{"formula": "gaseous La(allyl)3", "case": "name: tris(allyl)lanthanum", "xc": "binary-encounter-Bethe (BEB) theory on G0W0 levels//ωB97X-D3(BJ)", "remark": "not checked against measurements", "total electron-impact ionization cross section at 8 eV [Å²]": 0.396, "total electron-impact ionization cross section at 10 eV [Å²]": 2.12, "total electron-impact ionization cross section at 12 eV [Å²]": 4.00, "total electron-impact ionization cross section at 15 eV [Å²]": 7.80, "total electron-impact ionization cross section at 20 eV [Å²]": 14.6, "total electron-impact ionization cross section at 30 eV [Å²]": 24.0}
{"formula": "gaseous SiCl2(NiPr2)", "case": "name: dichloro(diisopropylamido)silicon", "xc": "binary-encounter-Bethe (BEB) theory on G0W0 levels//ωB97X-D3(BJ)", "remark": "not checked against measurements", "total electron-impact ionization cross section at 8 eV [Å²]": 0.0142, "total electron-impact ionization cross section at 10 eV [Å²]": 0.353, "total electron-impact ionization cross section at 12 eV [Å²]": 0.982, "total electron-impact ionization cross section at 15 eV [Å²]": 4.00, "total electron-impact ionization cross section at 20 eV [Å²]": 10.9, "total electron-impact ionization cross section at 30 eV [Å²]": 20.6}
{"formula": "gaseous Ru(C4H6)(CO)", "case": "name: (butadiene)(carbonyl)ruthenium", "xc": "binary-encounter-Bethe (BEB) theory on G0W0 levels//ωB97X-D3(BJ)", "remark": "not checked against measurements", "total electron-impact ionization cross section at 8 eV [Å²]": 0.0599, "total electron-impact ionization cross section at 10 eV [Å²]": 1.05, "total electron-impact ionization cross section at 12 eV [Å²]": 2.44, "total electron-impact ionization cross section at 15 eV [Å²]": 4.80, "total electron-impact ionization cross section at 20 eV [Å²]": 9.23, "total electron-impact ionization cross section at 30 eV [Å²]": 15.4}